DFT results

Task: estimate the r2SCAN meta-GGA result for TiGeSb [P4/nmm].
Answer: 5s orbital population per Sb atom (occupied states) 1.7, centre of gravity of the occupied Sb 5s states with respect to the Fermi energy -9.26 eV, 5p orbital population per Sb atom (occupied states) 3.4 and centre of gravity of the occupied Sb 5p states with respect to the Fermi energy -2.96 eV